First-principles data

| Formula | Functional | Shortest Cu–Cu interatomic distance [angstrom] |
|---|---|---|
| Σ9 (110) twist grain boundary in fcc Cu | DFT (r2SCAN) | 2.25 |